crystal	space group	system	method	surface energy γ [J/m2]
AuAg	Pmma	(001) surface, 10.0 Å film	SevenNet-l3i5 (machine-learned potential)	0.64